- Lu₃Sb₂S (P3̄m1): r2SCAN meta-GGA crystal density 8.869 g/cm^3, mean nearest-neighbour distance 2.895 Å, length of lattice vector a 4.141 Å, length of lattice vector c 10.09 Å, ⟨dNN⟩ (Lu site, 6-fold coordination) 2.926 Å
- BeZnI₃Br (P1): HSE06+D3 crystal density 3.961 g/cm^3, mean nearest-neighbour distance 2.355 Å, length of lattice vector a 6.134 Å, unit cell dimension b 6.302 Å, length of lattice vector c 7.235 Å, mean nearest-neighbour (NN) distance of iodine for a coordination number of 2 2.521 Å
- MgBr₂ (P6₃mc): r²SCAN+D3(BJ) crystal density 3.864 g/cm^3, mean nearest-neighbour distance 2.664 Å, length of lattice vector a 3.819 Å, length of lattice vector c 12.53 Å, ⟨dNN⟩ (Br site, 3-fold coordination) 2.664 Å [experiment: MgBr2 (trigonal, P-3m1): density 3.72 g/cm³]
- CuAg₃Zn₄ (P4/mmm): r2SCAN meta-GGA crystal density 9.135 g/cm^3, mean nearest-neighbour distance 2.658 Å, length of lattice vector a 2.980 Å, ⟨dNN⟩ (Cu site, 12-fold coordination) 2.680 Å